DFT results

According to hybrid DFT (HSE06), S substituting for O (site 7 of 9) in YLuO3 (Cm) (1 in 18) has a lattice parameter a of 14.39 Å, a lattice parameter b of 3.423 Å, a unit cell dimension c of 8.592 Å, an average nearest-neighbor distance at the 4-coordinate dopant site of 2.516 Å and a volumetric strain based on volume per atom of 4.537 %.
At the DFT (r2SCAN) level, Al6P3AsSb2 (Pm, #6) shows a lattice parameter a of 5.733 Å, a lattice parameter b of 4.054 Å and a unit cell dimension c of 12.17 Å.